Simulation summary

* (La, Nb) co-doped monoclinic HfO2 (P21/c) with 3.12% La and 3.12% Nb on the cation sites, stress-free, Hf30LaNbO64 SQS supercell, one configuration: r2SCAN meta-GGA (remark: not checked against measurements) min(a_pc, b_pc, c_pc) 5.131 Å, intermediate axis length of the pseudocubic unit cell 5.197 Å, maximum pseudocubic lattice parameter 5.305 Å